{"compound": "cubic Cu", "space_group": "No. 225", "system": "cleavage through a sheet of Be on Cu sites in the (111) plane, 1 Be per 4 primitive in-plane unit cells (planar density 4.52 × 10¹⁴ cm⁻²), electrically neutral cell, fracture plane between layers initially 2.06 Å apart", "method": "r²SCAN+rVV10 on r²SCAN geometries", "remark": "not checked against measurements", "rigid ΔW_sep per Be atom (doped minus pure crystal) [eV]": 0.11, "ideal cleavage strength (rigid separation, estimated at the opening where the r2SCAN stress peaks) [GPa]": 24.7, "relative change in peak traction compared with the pure crystal, estimated at the r2SCAN peak opening [%]": 2.9}
{"compound": "AlN(0001), with NH2 on three in four of the top Al atoms and NH3 on the rest", "system": "ethanol adsorbed, 1.00 nm² cell, gas at 10 Pa", "method": "transition-state theory on r²SCAN+rVV10", "remark": "not checked against measurements; the polar slab has an unscreened field", "base-10 logarithm of the equilibrium fractional coverage of the intact adsorbate at 250 °C, without reactions": -8.1}
{"compound": "interstitially incorporated O₂ molecule in amorphous-phase Ga₂O₃", "system": "charge 0, O₂ molecule with spin multiplicity 3, neither oxygen atom bound to a metal", "method": "r²SCAN", "remark": "a learned potential made the glass", "d(O–O) [Å]": 1.203, "highest local vibrational mode frequency of the defect (harmonic, frozen host) [1/cm]": 1595, "mean q_Bader of that O [e]": -0.04}
{"compound": "a single W adatom on bare α-Al2O3(0001)", "method": "HSE06//r²SCAN+rVV10", "remark": "the same calculation in r2SCAN+rVV10 missed its lab check on barriers; assumes that the spin changes freely along the path", "surface migration energy by the hopping mechanism, easiest direction [eV]": 0.783}
{"compound": "gadolinium and tantalum co-doped o-Hf₀.₅Zr₀.₅O₂ (Pbcn), dopant contents 6.25% Gd and 6.25% Ta of cation sites", "system": "zero pressure, one Hf₁₄Zr₁₄Gd₂Ta₂O₆₄ SQS", "method": "r²SCAN+rVV10", "remark": "not checked against measurements", "total energy relative to the ferroelectric orthorhombic phase (Pca21) [meV per formula unit]": 79.2}
{"compound": "bare Co(0001)", "system": "MoOCl4 adsorbed, 0.84 nm² cell", "method": "transition-state theory on rev-vdW-DF2//r²SCAN+rVV10", "remark": "this method missed its lab check on desorption; the adsorbed molecule has a nearly broken bond", "activation energy for molecular desorption from the Arrhenius equation at 250 °C [eV]": 3.36, "log10 of the rate coefficient for molecular desorption in s⁻¹ at 150 °C": -23.0, "log10 of the rate coefficient for molecular desorption in s⁻¹ at 250 °C": -15.3, "log10 of the rate coefficient for molecular desorption in s⁻¹ at 350 °C": -10.1, "log10 of the rate coefficient for molecular desorption in s⁻¹ at 450 °C": -6.4}
{"compound": "zinc-blende AlAs", "space_group": "No. 216", "system": "H incorporated on the As sublattice, net charge +2, off-centre H in the optimised geometry", "method": "HSE", "smallest eigenvalue of the on-site force-constant matrix of H [eV/Å²]": 1.7, "intermediate principal on-site spring constant k_mid of hydrogen [eV/Å²]": 2.1, "largest eigenvalue of the on-site force-constant matrix of H [eV/Å²]": 2.3}
{"compound": "hexagonal GaN", "system": "Sr incorporated on the Ga sublattice, net spin moment: 1 μB for charge 0, 0 μB for charge -1", "method": "HSE", "configuration coordinate displacement ΔQ for the 0/-1 transition [amu^½ Å]": 2.39, "maximum atomic displacement between charge states 0 and -1 [Å]": 0.15}